{"formula": "a free-standing (112) film of 8 cation layers cut from tetragonal (P42/nmc) Hf0.5Zr0.5O2", "case": "indexed on a 3.6 × 3.6 × 5.2 Å cell, Hf and Zr in alternate planes, with 1 × (O added as a peroxide) on each face per 37 Å² cell", "xc": "LDA on r2SCAN+rVV10 geometries", "remark": "not checked against measurements", "surface energy σ (mean of both faces, relative to the crystal and free O2 at 0 K) [J/m^2]": 1.48, "energy above the monoclinic bulk (space group P21/c), with O2 referenced to the free molecule at 0 K [meV per cation]": 508.7, "bulk energy difference ΔE, parent phase minus monoclinic (P21/c) phase [meV per cation]": 84.7, "magnitude of the vacuum-level step across the film [eV]": 0.00}
{"formula": "vacuum-separated HfO2 (110) slab containing 8 cation planes and constructed from the non-centrosymmetric orthorhombic structure (space group Pca2_1)", "case": "polar axis along c, 1 O per surface replaced by 2 F each, per 36 Å² cell", "xc": "LDA on r2SCAN+rVV10 geometries", "remark": "not checked against measurements", "surface energy σ (mean of both faces, relative to the crystal and free HF and H2O at 0 K) [J/m^2]": 0.51, "formation energy relative to bulk monoclinic P21/c and gas-phase HF and H2O at 0 K [meV per cation]": 192.3, "bulk energy difference ΔE, parent phase minus monoclinic (P21/c) phase [meV per cation]": 48.6, "energy of the exchange reaction between the bare film and HF, evolving H2O, per O replaced by 2 F (negative if exothermic) [eV]": -3.116, "magnitude of the vacuum-level step across the film [eV]": 0.01}
{"formula": "9-cation-layer free-standing (100) slab of NaCl-type MgO (Fm-3m)", "case": "clean surface", "xc": "r2SCAN on r2SCAN+rVV10 geometries", "remark": "not checked against measurements", "surface energy σ (mean of both faces) [J/m^2]": 1.10, "energy relative to the bulk rock salt (Fm-3m) phase [meV per cation]": 133.3, "magnitude of the vacuum-level step across the film [eV]": 0.00}
{"formula": "slab model of the monoclinic ZrO2 (001) surface (P21/c, free-standing, 6 cation layers)", "case": "NH substituted for O on both faces, 2 per face per 27 Å² cell", "xc": "r2SCAN+rVV10", "remark": "not checked against measurements", "surface energy σ (mean of both faces, relative to the crystal and free NH3 and H2O at 0 K) [J/m^2]": 3.08, "formation energy relative to bulk monoclinic P21/c and gas-phase NH3 and H2O at 0 K [meV per cation]": 859.9, "reaction energy relative to the bare film per O replaced by NH, with NH3 consumed and H2O released (negative if favorable) [eV]": 1.050}
{"formula": "VSi2", "sg": "P6222", "case": "(10-13) surface, outer planes as cut: Si/Si2/V/Si2 at depths of 0.0/0.3/0.6/0.9 Å", "xc": "RPBE//rev-vdW-DF2", "remark": "not checked against measurements", "surface energy σ (at mid-range chemical potentials) [J/m^2]": 1.93}
{"formula": "NiSi2", "case": "(132) surface, fluorite structure, unreconstructed, terrace ending in a whole Si-Ni-Si layer, vicinal to (111), second lowest-energy edge termination in PBEsol at midway chemical potentials, whose least coordinated atom is Si with 5 neighbours, with 1 more Si atom per period than the crystal and its terraces would have", "xc": "RPBE on rescaled PBEsol geometries", "remark": "not checked against measurements", "surface energy σ (chemical potentials midway between the pure elements' limits) [J/m^2]": 1.14}
{"formula": "free-standing rutile (P42/mnm) TiO2(100) slab with 6 cation layers", "case": "2×2 lateral supercell (A = 54 Å²), top and bottom surfaces each carrying 8 H2O", "xc": "r2SCAN on r2SCAN+rVV10 geometries", "remark": "the same calculation in r2SCAN+rVV10 missed its lab check", "surface energy σ (mean of both faces, relative to the crystal and free H2O at 0 K) [J/m^2]": -0.99, "mean H2O uptake energy per molecule, relative to the adsorbate-free film (negative if downhill) [eV]": -0.806}
{"formula": "free-standing (100) film of 4 cation layers cut from body-centred tetragonal (P42/mnm) AlN", "case": "Miller indices referred to a 5.3 × 5.3 × 3.1 Å cell, clean surface", "xc": "r2SCAN on r2SCAN+rVV10 geometries", "remark": "not checked against measurements", "surface energy σ (mean of both faces) [J/m^2]": 1.75, "energy difference ΔE relative to the bulk P63mc wurtzite polymorph [meV per cation]": 510.1, "energy of the crystal that it was cut from relative to the bulk wurtzite (P63mc) phase [meV per cation]": 63.7, "magnitude of the vacuum-level step across the film [eV]": 0.00}
{"formula": "Ni2Si(101) surface", "sg": "#62", "case": "outer planes as cut: Ni/Si/Si/Ni at depths of 0.0/0.3/1.1/1.3 Å, axes: 5.0 × 3.7 × 7.0 Å", "xc": "r2SCAN+rVV10//rev-vdW-DF2", "remark": "not checked against measurements", "surface energy σ (at mid-range chemical potentials) [J/m^2]": 2.51}
{"formula": "free-standing β-Ga2O3 (001) slab (C2/m phase) with 6 cation layers", "case": "indexing cell 12.2 × 3.0 × 5.8 Å, surface cell 2×1, HCl coverage per face: 2 per 37 Å²", "xc": "PBEsol on r2SCAN+rVV10 geometries", "remark": "not checked against measurements", "surface energy σ (mean of both faces, relative to the crystal and free HCl at 0 K) [J/m^2]": -0.45, "energy relative to the bulk β (C2/m) phase and free HCl at 0 K [meV per cation]": -87.1, "mean HCl uptake energy per molecule, relative to the adsorbate-free film (negative if downhill) [eV]": -2.170}
{"formula": "a free-standing (0001) film of 8 cation layers cut from α (corundum, R-3c) Al2O3", "case": "indexed on a 4.8 × 4.8 × 13.0 Å cell, in-plane lattice relaxed, with areas as cut, bare", "xc": "r2SCAN on r2SCAN+rVV10 geometries", "remark": "not checked against measurements", "surface energy σ (mean of both faces) [J/m^2]": 1.87, "energy relative to the bulk α (corundum, R-3c) phase [meV per cation]": 285.0, "magnitude of the vacuum-level step across the film [eV]": 0.00}
{"formula": "IrSi(201) surface", "sg": "#62", "case": "outer planes as cut: Si/Ir/IrSi/IrSi at depths of 0.0/0.4/0.6/1.6 Å, axes: 5.6 × 3.3 × 6.3 Å", "xc": "r2SCAN+rVV10//rev-vdW-DF2", "remark": "not checked against measurements", "surface energy σ [J/m^2]": 2.96}